{"compound": "Fe3Co2Pt3Ni4", "space_group": "Pm", "system": "neutral Fe-on-Co antisite (next to 4 Fe, 5 Ni and 3 Pt), 24-atom cell, from the pure elements", "method": "hybrid DFT (HSE06)", "remark": "doubtful: it includes the strain energy of another functional's geometry", "defect formation energy [eV]": 0.2}
{"compound": "CuScSe2(11-20) surface", "space_group": "P3m1", "system": "thickness t = 7.8 Å", "method": "r2SCAN+SOC", "remark": "doubtful: it includes the strain energy of another functional's geometry", "surface energy per unit area [J m⁻²]": 0.6}
{"compound": "hafnium pentatelluride", "system": "neutral Hf on the Te site (site 5 of 5) in a sheet, supercell size: 30 atoms, chemical potential limit: Hf-rich", "method": "PET-OMAD-S (machine-learned potential)", "remark": "doubtful: a label or description may not fit the structure that was computed", "defect formation energy [eV]": -0.4}
{"compound": "Al4Pt4Ba", "system": "(101) slab, roughly 8 angstroms thick, using the ordered phase's crystallographic axes, outermost aluminum atoms replaced by indium", "method": "hybrid DFT (HSE06)", "calculated band gap [eV]": 0.0}
{"compound": "Ru6Ta5Zr(001) surface", "space_group": "P2/m", "system": "thickness t = 6.8 Å", "method": "r2SCAN+SOC", "work function [eV]": 4.7}
{"compound": "SrAu4In", "space_group": "F-43m", "system": "K substituting for Sr, 25% K", "method": "DFT (PBEsol)", "remark": "doubtful: the k-mesh, or the interpolation on it, may be too coarse", "589 nm reflectivity [%]": 67.29, "index of refraction at 589 nm": 1.841, "extinction coefficient at 589 nm": 3.800}
{"compound": "TaNi7", "space_group": "P-6m2", "system": "Cu substituting for Ni (site 1 of 3), 1 in 21", "method": "DFT (PBEsol)", "energy of substitution [eV]": 0.0}
{"compound": "MoTaHf2Si2", "space_group": "Pmn2_1", "method": "DFT (PBEsol)", "ΔH_f [eV per atom]": -0.8}
{"compound": "InAl9Sb10", "space_group": "P1", "system": "neutral In-on-Al antisite (site 4 of 9), 40-atom cell", "method": "DFT (r2SCAN)", "calculated largest gap near E_F [eV]": 1.392, "calculated energy of the lowest unoccupied state relative to the highest occupied state [eV]": 1.392}
{"compound": "FeSbSe", "space_group": "P2_1/c", "method": "DFT (r2SCAN)", "volume per atom [Å³/atom]": 18}
{"compound": "NiTiHfSi3(010) surface", "space_group": "Amm2", "system": "thickness t = 7.4 Å", "method": "mBEEF", "work function [eV]": 4.5}
{"compound": "Hg2MgTe3(100) surface", "space_group": "Imm2", "system": "thickness t = 9.2 Å", "method": "DFT (r2SCAN)", "surface energy per unit area [J m⁻²]": 0.2}
{"compound": "Ni8Pt2Fe(100) surface", "space_group": "C2/m", "system": "thickness t = 12.3 Å", "method": "DFT (PBEsol)", "surface energy per unit area [J m⁻²]": 2.6}
{"compound": "CaZr5N6", "system": "(010) film, about 15 Å thick ({110} on the underlying cubic axes), with As for the outermost N", "method": "DFT (PBEsol)", "work function [eV]": 4.5}
{"compound": "Cs2HfBr4ClI", "space_group": "I4mm", "method": "hybrid DFT (HSE06)", "ΔH_f [eV per atom]": -1.9}
{"compound": "ZnBi2O4", "space_group": "C2/m", "system": "(010) surface, 3.4 Å film", "method": "DFT (PBEsol)", "surface energy per unit area [J m⁻²]": 0.4}
{"compound": "BiCs2F6(10-10) surface", "space_group": "P-3m1", "system": "thickness t = 22.4 Å", "method": "DFT (PBEsol)", "remark": "doubtful: the average over energy may be far from the value at the Fermi level itself, and can even change the other way", "DOS within ~0.2 eV of E_F [states/eV per atom]": 0.560}
{"compound": "pyrite-type GeN2(001) surface", "system": "thickness t = 11.7 Å", "method": "rev-vdW-DF2", "IP [eV]": 5.3}
{"compound": "Al5Ga3N4P4", "space_group": "P1", "method": "hybrid DFT (HSE06)", "Ga2NP–Al2NP mixing energy (Cm endmembers as reference) [meV per atom]": 37.60}
{"compound": "Pd8Si2P", "space_group": "C2/m", "method": "BLYP", "DOS within ~0.4 eV of E_F [states/eV per atom]": 0.331}
{"compound": "Al2Ga2InP5", "space_group": "Cm", "method": "hybrid DFT (HSE06)", "calculated largest gap near E_F [eV]": 2.214, "calculated energy of the lowest unoccupied state relative to the highest occupied state [eV]": 2.214}
{"compound": "RuNb2Ta2(101) surface", "space_group": "I4/mmm", "system": "thickness t = 9.4 Å", "method": "MVS", "DOS within ~0.2 eV of E_F [states/eV per atom]": 0.660}
{"compound": "IrRuSrSi2", "space_group": "I-4m2", "system": "Pt at the Ru position, 1 out of 5", "method": "DFT (PBEsol)", "energy of substitution [eV]": -0.7}
{"compound": "TiCoNi2Si2", "space_group": "P21/m", "system": "(001) surface, 13.9 Å film", "method": "DFT (r2SCAN)", "work function [eV]": 4.6}